Computed values

r2SCAN predicts that Ba2Y(BO3)2Cl in P21/m has a distance to the next valence band of 0.03 eV.